TcNaO₃ (space group No. 11) | DFT (r2SCAN) | shear modulus: 70 GPa | modulus of elasticity: 174 GPa
MoHg₆Mg₇Te₁₃I (space group No. 146) | r2SCAN+rVV10 | shear modulus: 11 GPa | modulus of elasticity: 30 GPa